First-principles data

With DFT (PBEsol), we obtain for the band of the rock of CH2 bonded to C and N (mixed with the rock of CH3 bonded to C; the 3rd highest in wavenumber of 3 such; 3 modes per cell) at the reacting site after the step O-H* + Hf(NEt2)4 → O-Hf(NEt2)3* + HNEt2 on (101) surface of α-cristobalite SiO2 with 4.9 Q³ silanols/nm² (1.6 nm² surface cell) (remark: not checked against measurements; the product may have lower forms) a surface-normal component of the infrared intensity per cell of 3.5 km/mol.